DFT results

Formula, Symmetry, Case, Functional, Result
Ag₂Ba₃Te₄, "C2/m, #12", holes, HSE06 + SOC, "highest power factor over relaxation time (with a coefficient of at least 100 microvolt per K, 300 K) 5.6 ×10¹⁰ W/(m K² s)"
Mg(ClO₃)₂·2H₂O, "P2₁/c, #14", -, r2SCAN+rVV10, "rms displacement at 298 K (Mg, a) 0.121 Å; rms displacement at 298 K (Mg, b) 0.123 Å; rms displacement at 298 K (Mg, c) 0.106 Å; rms displacement at 298 K (H, a) 0.202 Å; rms displacement at 298 K (H, b) 0.202 Å; rms displacement at 298 K (H, c) 0.204 Å"
Ca₂P₂S₆, "P2₁/c, #14", temperature: 300 K, DFT-r2SCAN, cubic forces at classical thermal displacements percent of harmonic 16; four phonon percent of heat carrying phonons scattering 14; tunnelling percent of conductivity 16
Al₃LaO₆, "C2/c, #15", mobile electrons, HSE06 + SOC, Seebeck coefficient at 900 K (doping 1e+18 per cm³) -531 μV/K; Seebeck coefficient at 900 K (doping 1e+19 per cm³) -335 μV/K; Seebeck coefficient at 900 K (doping 1e+20 per cm³) -158 μV/K